First-principles data

europium rhodium arsenide EuRh2As2 in I4/mmm by r²SCAN+U → mean-field estimate of the ordering temperature 120 K, paramagnetic Curie–Weiss temperature 27 K, energy span of the magnon dispersion 10 meV, speed of the fastest magnons 3.3 km s⁻¹
copper nickel sulfide Cu3NiS4 in I-42m by r2SCAN meta-GGA → paramagnetic Curie–Weiss temperature 97 K
sodium zinc fluoride Na6ZnF12 in R-3 by HSE06 hybrid DFT → computed electronic band gap 0.7 eV
margarite-2M1 (CaAl4Si2O12H2), mobile electrons by r²SCAN + SOC → Seebeck coefficient (1e+18 cm⁻³ doping, 300 K) -388 μV K⁻¹, Seebeck coefficient (1e+19 cm⁻³ doping, 300 K) -199 μV K⁻¹, Seebeck coefficient (1e+20 cm⁻³ doping, 300 K) -60 μV K⁻¹
silver rhodium iridium oxide AgRhIrO6 in P-31c, Mössbauer signal from 193Ir nuclei by r2SCAN meta-GGA → electric quadrupole splitting at the iridium nucleus 0.69 mm/s, iridium electric field gradient (Vzz) 4.40 ×10²¹ V/m², electric field gradient asymmetry η at the iridium nucleus 0.29
Y-Co-Os compound Y2CoOs3 in R-3m by r²SCAN + SOC → magnetic anisotropy constant K 1.62 MJ/m³, MAE 1.0 meV per magnetic atom
Sc3Mg3PtAu2 in P-62m by r2SCAN meta-GGA → platinum electric field gradient (Vzz) 7.40 ×10²¹ V/m², electric field gradient asymmetry η at the platinum nucleus 0.00, gold electric field gradient (Vzz) -2.91 ×10²¹ V/m², electric field gradient asymmetry η at the gold nucleus 0.00
Gd2S3-type Y2O3 in Pnma, Hf replacing Y (Hf_Y), growth environment most conducive to this defect, lattice site 4c (0.26, 0.25, 0.95) by r²SCAN with HSE06 band edges (remark: further charges may be stable) → ΔEf(q = +1) with the Fermi energy at the VBM -3.60 eV, ΔEf(q = 0) with the Fermi energy at the VBM 0.65 eV
Ba8PdAu2 in C2/m, 197Au Mössbauer spectrum by r2SCAN meta-GGA → electric quadrupole splitting at the gold nucleus -0.73 mm/s, gold electric field gradient (Vzz) -6.79 ×10²¹ V/m², electric field gradient asymmetry η at the gold nucleus 0.19
Mn-Pd-Ag compound MnPd6Ag in P4/mmm by r²SCAN + SOC → magnetic anisotropy constant K -0.14 MJ/m³, MAE -0.11 meV per magnetic atom
KC3O3 in Fddd, holes by HSE06 + SOC → (S²σ/τ)_max at T = 300 K 7.5 ×10¹⁰ W/(m K² s), (S²σ/τ)_max at T = 600 K 7.8 ×10¹⁰ W/(m K² s), (S²σ/τ)_max at T = 900 K 6.9 ×10¹⁰ W/(m K² s)
AcTi4S8 in R-3m by HSE06 hybrid DFT → largest absolute integrated magnetization in any Ti atomic sphere 0.64 Bohr magnetons
barium manganese hafnium oxide Ba2MnHfO6 in Fm-3m by r²SCAN + SOC → orbital moment μL of Mn with magnetisation parallel to [1 1 −1] -0.020 Bohr magnetons, orbital moment μL of Mn with magnetisation parallel to [1 −1 0] -0.020 Bohr magnetons
tetragonal ZnSnAs2(101)/tetragonal AgInS2(101), fit 2 by r²SCAN+rVV10 → dipole-induced energy shift at the interface -0.85 eV
In0.25Al0.75As0.375Sb0.625–InAlAs (In content 87.5%) heterointerface, coherently strained to (001)-oriented InP by HSE06 + SOC → valence-band offset (In0.25Al0.75As0.375Sb0.625 minus In0.875Al0.125As) 0.287 eV
uranium osmium boride UOs4B4 in I4_1/acd by r2SCAN meta-GGA → osmium electric field gradient (Vzz) 11.3 ×10²¹ V/m², electric field gradient asymmetry η at the osmium nucleus 0.49, Os quadrupolar coupling constant CQ (absolute value) 236 MHz, highest pure quadrupole resonance frequency of osmium 123 MHz, electric field gradient asymmetry η at the boron nucleus 0.37
silver cadmium tin sulfide Ag2CdSnS4 in Pmn2_1 by GW (G0W0@r²SCAN) → computed direct gap Eg^dir 1.63 eV, computed SOC-corrected band gap 1.62 eV, computed lowest direct bandgap including spin-orbit interaction 1.62 eV
BaH2SiP4O14 in P-1, at 600 K by r2SCAN meta-GGA → upper cut-off frequency enclosing 50% of the integrated spectral thermal conductivity κ(ω) for 100 nm grains 115 cm-1
SnMnCu2Te3S in Cm by r²SCAN+rVV10 → 1D u_rms(Cu) at 298 K 0.138 Å, 1D u_rms(Mn) at 298 K 0.126 Å, 1D u_rms(Sn) at 298 K 0.110 Å, 1D u_rms(Te) at 298 K 0.112 Å, 1D u_rms(S) at 298 K 0.112 Å
barium gold zinc germanide Ba2AuZn3Ge4 in P-4m2 by r2SCAN meta-GGA → Au quadrupolar coupling constant CQ (absolute value) 59.5 MHz, highest pure quadrupole resonance frequency of gold 29.8 MHz
CaMg6MnO8 in P4/mmm by r²SCAN + SOC → manganese orbital moment m_orb for S ∥ c 0.003 Bohr magnetons, orbital moment per Mn atom (M ∥ a) 0.003 Bohr magnetons
SnPF7 in P1, O replacing F (O_F), Wyckoff site 1a, (x, y, z) = (0.03, 0.95, 0.43), atomic chemical potentials minimizing the defect formation energy by r²SCAN+rVV10 with HSE06 band edges → formation energy for EF in the middle of the band gap 0.68 eV
gold indium sulfide AuInS in P2_1/c by r2SCAN meta-GGA → gold electric field gradient (Vzz) 35.0 ×10²¹ V/m², electric field gradient asymmetry η at the gold nucleus 0.37, Au quadrupolar coupling constant CQ (absolute value) 463 MHz, highest pure quadrupole resonance frequency of gold 237 MHz
La3MgAlS7 in P63 by r2SCAN meta-GGA → h⁺ polaron eff. mass 1.8 m_0
lanthanum niobium oxide LaNbO4 in I4_1/a, Nb antisite on the La site (Nb_La) by r²SCAN with HSE06 band edges → transition level ε(+/2+) measured from the VBM 3.25 eV, transition level ε(+/2+) measured down from the CBM 2.53 eV, transition level ε(0/+) measured from the VBM 4.22 eV, donor ionization energy (0/+) 1.55 eV
bismuth indium oxide BiInO3 in Pna2_1, neutral In vacancy (V_In), indium chemical potential at its upper limit by r2SCAN meta-GGA (remark: ends as Bi on In's site beside a vacancy of Bi) → E_f 6.1 eV
chalcopyrite SnZnN2, O replacing N (O_N), μi fixed by the host's decomposition phases by r²SCAN with HSE06 band edges (remark: further charges may be stable) → ΔEf(q = 0) with the Fermi energy at the VBM 0.27 eV
Sn3TeSe8 in R-3m, Te vacancy (V_Te) by HSE06 hybrid DFT (remark: further charges may be stable) → transition level ε(0/2+) measured from the VBM 0.25 eV, transition level ε(0/2+) measured down from the CBM 0.06 eV
Nb-Mn-Pt compound Nb2Mn3Pt in P6_3/mmc by r²SCAN + SOC → orbital moment μL of Nb with magnetisation parallel to [1 −2 0] -0.007 Bohr magnetons, orbital moment μL of Mn with magnetisation parallel to [1 −2 0] 0.025 Bohr magnetons, orbital moment μL of Pt with magnetisation parallel to [1 −2 0] 0.006 Bohr magnetons
manganese titanium selenide MnTi3Se6 in R-3 by r²SCAN + SOC → manganese orbital moment m_orb for S ∥ c 0.011 Bohr magnetons, selenium orbital moment m_orb for S ∥ c 0.002 Bohr magnetons, orbital moment per Mn atom (M ∥ a) 0.020 Bohr magnetons, orbital moment per Se atom (M ∥ a) 0.002 Bohr magnetons
CrIrO4 in P2/c, 193Ir Mössbauer spectrum by r2SCAN meta-GGA → electric quadrupole splitting at the iridium nucleus 2.40 mm/s, iridium electric field gradient (Vzz) 14.6 ×10²¹ V/m², electric field gradient asymmetry η at the iridium nucleus 0.63
magnesium zinc sulfide Mg2ZnS3 in Cc by r2SCAN meta-GGA → 1D u_rms(Mg) at 0 K 0.059 Å, 1D u_rms(Zn) at 0 K 0.048 Å, 1D u_rms(S) at 0 K 0.053 Å